Calculated properties

crystal	symmetry	system	method	V/N [Å3/atom]
LiLa2CuO2S2	P-4m2	under biaxial strain of -0.8% in the (100) plane	DFT-r2SCAN	16.9